Computed values

| formula | symmetry | case | theory | result |
|---|---|---|---|---|
| orthorhombic NiNdSi2 | Cmcm | (100) face, spin-paired calculation | DFT-r2SCAN | specific surface energy 1.58 J m-2 |
| monoclinic SnZnSbAs | Cc | - | DFT-HSE06 | computed Eg^dir 0.52 eV; computed energy gap including spin-orbit interaction 0.37 eV |